Computed values

- first transition state in the aqueous cleavage of the Ga-O bond of Ga(OH)2(H2O)-OSn(OH)3 (a cluster model of an oxide of In, Ga, Zn or Sn, such as IGZO or ITO) by HF with H3O⁺, 3 further explicit waters, etchant at 1 mol/L, its parts already together, a path on which the metal first binds the new group; at this point: Ga-F forms and 2 H transfers: ωB97M-V/SMD//B3LYP-D4 Ga-O Wiberg bond order (bond to the leaving group) 0.43, intrinsic atomic orbital charge on the central Ga 1.33 e, intrinsic atomic orbital charge on the leaving O -0.83 e, Ga-F Wiberg bond order (forming bond) 0.15
- one N atom on free-standing graphene with a V_6 pore formed by removing one hexagonal ring: r2SCAN+rVV10 (remark: r2SCAN+rVV10 missed the one such barrier measured; the atom falls into the opening, which then holds it; leaving the opening costs more) barrier to pass through the sheet from where it lands 0.00 eV
- gaseous GeF2(NH2), name: amidodifluorogermanium: binary-encounter-Bethe (BEB) theory on G0W0 levels//ωB97X-D3(BJ) (remark: this method missed its lab check) peak total electron-impact ionization cross section 7.91 Å²
- a shorted capacitor of polar (Pca21) Hf0.5Zr0.5O2 (001) between RuAl(110) electrodes, 8 cation planes thick, ordered alloy, CsCl-type RuAl strained to fit the film, abrupt single-domain model, polarization counted from cubic fluorite, with 1/2 O removed and 1/2 N added for each outermost cation at its top interface: LDA on r2SCAN+rVV10 geometries (remark: not checked against measurements) difference between the polarities in the two interfaces' mean electron barrier (polarized up minus down) 0.00 eV, energy difference between the polarities (polarized up minus down) -0.03 J/m²
- bare (1-102) surface of α-Al2O3, ordered monolayer of the thiol C8H18S (R-SH → RS* + H*, R = octyl, H* on a surface anion), 2.74 molecules per nm², 2 per cell: rev-vdW-DF2 (remark: this kind of calculation missed its lab check) monolayer thickness (from the uncoated surface's top atom to the molecules', not counting H) 6.6 Å
- cubic trimolybdenum silicide (Mo3Si) (space group Pm-3n), V_Mo–Cl complex, Cl next to 6 Mo and 3 Si, including the vacancy's formation, Cl taken from Cl2 gas, removed Mo referred to the pure element: r2SCAN+rVV10 on rescaled r2SCAN geometries (remark: not checked against measurements) solution energy (without zero-point energy) 3.89 eV, solution energy (with zero-point energy from r2SCAN) 3.92 eV
- SiHI3* → SiI3* + H* on the Si-terminated (10-11) surface of hexagonal MoSi2: harmonic transition-state theory on optB88-vdW//rev-vdW-DF2 (remark: the same calculation in rev-vdW-DF2 missed its lab check on barriers; the surface itself rearranges; an adsorbate has partly split; the saddle is mainly another motion than the bond's breaking; further bonds break past the saddle) log10 of the backward rate constant in s⁻¹ (300 °C, per site at unit coverages) 1.8
- tetragonal Ru2Al3 (space group I4/mmm), vacancy-mediated tantalum diffusion, on Al's site, paired with a vacancy of Al: RPBE on r2SCAN geometries (remark: not checked against measurements; a lower, disordered structure isn't counted) solute-vacancy binding energy (positive if they attract) 0.06 eV